Computed values

amorphous Al2O3 with a Mo3Ti metal gate by r²SCAN (remark: a learned potential made the glass) -> separated-electrode WF 3.86 eV, unrelaxed work of separation 2.50 J m-2
Fm-3m Pd(110) on F-43m AgI(110) by r2SCAN+rVV10 -> smallest cross-interface atomic separation 2.63 Å, interfacial dipole energy -1.12 eV
Tl on ZnS(001) by r2SCAN with HSE06 band edges (remark: this method failed a lab check: a barrier's change between two contacts on one III–V crystal; this method failed a lab check: a barrier's change between two nitrides or other such compounds on Si or Ge) -> Schottky barrier height for electrons 1.95 eV, Schottky barrier height for holes 1.41 eV
monolayer InSe on Ti(11-20) by r2SCAN+rVV10 with HSE06 band edges (remark: the sheet didn't stay whole; this method failed a lab check: a barrier's change between two contacts, against spectra) -> Schottky barrier height for electrons 0.990 eV, Schottky barrier height for holes 1.42 eV
Fm-3m Ca(100) on P63/mmc BaAgP(10-10) by r2SCAN+rVV10 (remark: this method failed a lab check: work of separation) -> ideal work of separation 1.22 J m-2
tetragonal Ba2Zn3As2O2 (space group I4/mmm) by HSE06 -> calculated electronic band gap 1.1 eV
bilayer TiSe3 by r2SCAN+rVV10 -> normal stiffness per unit area 62.9 GPa/nm, interlayer shear stiffness 15.2 GPa/nm, vertical distance between the layers' facing surface atoms 3.19 Å
orthorhombic ScGe (010) on a tetragonal CuAlS2 (110) substrate by r2SCAN+rVV10 with HSE06 band edges (remark: this method failed a lab check: a barrier's change between two metals on one substrate) -> Schottky barrier height for electrons 1.45 eV, Schottky barrier height for holes 1.68 eV
Fm-3m Ag(111) on P-3m1 BaMg2Sb2(0001) by r2SCAN+rVV10 (remark: this method failed a lab check: work of separation) -> ideal work of separation 1.15 J m-2
trigonal SbTe (space group P-3m1) by r2SCAN+rVV10 -> magnetization M 0.0 μ_B/atom
body-centered cubic Mo (110)/tetragonal NbO2 (100) stack by r2SCAN+rVV10 -> smallest cross-interface atomic separation 2.10 Å, interfacial dipole energy 0.959 eV
Y (0001)/GaSe monolayer by r2SCAN+rVV10 (remark: the sheet didn't stay whole) -> unrelaxed work of separation W_sep 4.58 J m-2, interface distance d 1.88 Å, work function Φ of the contact 3.24 eV, E_vac(with sheet) − E_vac(without sheet) 2.28 eV
trigonal CdAs2O6 (10-11)/tetragonal SnO2 (100) heterojunction, fit 2 by r2SCAN+rVV10 with HSE06 band edges -> barrier height for holes going from CdAs2O6 to SnO2 0.125 eV, barrier height for electrons going from SnO2 to CdAs2O6 1.49 eV
rhombohedral Y2N (space group R-3m) by r²SCAN -> formation energy from the elements -1.2 eV/atom
R-3m B6O(01-12) on P3221 SiO2(10-10) by r2SCAN+rVV10 with HSE06 band edges -> barrier height for holes going from B6O to SiO2 3.89 eV, barrier height for electrons going from SiO2 to B6O -1.17 eV
Sb/Si (111) interface by r²SCAN -> interfacial energy γ 0.414 J m-2
P4132 Mo3Al2C(110) on Fm-3m Th(111), fit 4 by r2SCAN+rVV10 -> ideal work of separation 3.07 J m-2, smallest cross-interface atomic separation 2.38 Å, contact potential Vc 0.843 eV
C2/m TaTe2(20-1) on Cmc21 Zn2PN3(100), fit 2 by r2SCAN+rVV10 (remark: this method failed a lab check: work of separation) -> ideal work of separation 0.458 J m-2
3C-Ag (100)/cubic ZrN (100) stack by r2SCAN+rVV10 -> ideal work of separation 1.60 J m-2, smallest cross-interface atomic separation 2.59 Å, contact potential Vc 2.16 eV
Pd/GaSb (110) interface by r2SCAN with HSE06 band edges (remark: this method failed a lab check: a barrier's change between two contacts on one III–V crystal; this method failed a lab check: a barrier's change between two nitrides or other such compounds on Si or Ge) -> Schottky barrier height for electrons 0.388 eV, Schottky barrier height for holes 0.150 eV [measured: Pd on GaSb: Schottky barrier for electrons 0.6 eV (300 K, n-type; average where reported values spread)]
tetragonal Mo5Ge3 (110)/quartz-type AlAsO4 (01-12) stack by r2SCAN+rVV10 (remark: this method failed a lab check: work of separation) -> ideal work of separation 1.78 J m-2
P63/mmc MoS2(0001) on I-42d AgAlS2(101) by r2SCAN+rVV10 with HSE06 band edges -> barrier height for holes going from MoS2 to AgAlS2 0.474 eV, barrier height for electrons going from AgAlS2 to MoS2 -1.27 eV
tetragonal Ba2SnO4 (001)/rhombohedral CuGaO2 (01-12) stack by r2SCAN+rVV10 -> ideal work of separation 0.872 J m-2, smallest cross-interface atomic separation 1.98 Å, interfacial dipole energy -2.52 eV
cubic Sc2O3 (100)/B1 MgO (100) stack by r2SCAN+rVV10 -> ideal work of separation 0.729 J m-2, smallest cross-interface atomic separation 1.91 Å, interfacial dipole energy 1.51 eV
rhombohedral MoS2 (0001)/hexagonal ZnO (0001)B stack, fit 2 by r2SCAN+rVV10 -> ideal work of separation 0.679 J m-2, smallest cross-interface atomic separation 2.27 Å
cubic ZnSe (110)/cubic MgAl2O4 (110) heterojunction by r2SCAN+rVV10 with HSE06 band edges -> barrier height for holes going from ZnSe to MgAl2O4 2.80 eV, barrier height for electrons going from MgAl2O4 to ZnSe -2.13 eV
face-centered cubic Au (110)/hexagonal InGaO3 (11-20) stack, fit 2 by r2SCAN+rVV10 -> smallest cross-interface atomic separation 2.35 Å, interfacial dipole energy 0.438 eV
fcc Cu (100) on an orthorhombic AgCuS (010) substrate by r2SCAN+rVV10 with HSE06 band edges (remark: this method failed a lab check: a barrier's change between two metals on one substrate) -> Schottky barrier height for electrons 0.670 eV, Schottky barrier height for holes 0.459 eV
tetragonal MnO2 (110)/cubic ZnSe (110) heterojunction by r2SCAN+rVV10 with HSE06 band edges -> barrier height for holes going from MnO2 to ZnSe -1.19 eV, barrier height for electrons going from ZnSe to MnO2 -1.76 eV
zircon-type HfSiO4 (101)/cubic MgSe2 (110) heterojunction by r2SCAN+rVV10 with HSE06 band edges -> barrier height for holes going from HfSiO4 to MgSe2 -3.98 eV, barrier height for electrons going from MgSe2 to HfSiO4 0.640 eV
In0.625Al0.0625Ga0.3125As0.625P0.375/InAsP (P fraction 0.625) heterojunction on InP(110) by HSE06+SOC -> barrier height for electrons going from In0.625Al0.0625Ga0.3125As0.625P0.375 to InAs0.375P0.625 0.0397 eV, barrier height for holes going from In0.625Al0.0625Ga0.3125As0.625P0.375 to InAs0.375P0.625 0.00860 eV, calculated band gap Eg of In0.625Al0.0625Ga0.3125As0.625P0.375 0.929 eV, calculated band gap Eg of InAs0.375P0.625 0.977 eV
(210)-oriented orthorhombic Cd4OS3 surface (space group Pmn21) by r²SCAN -> surface formation energy 0.5 J m-2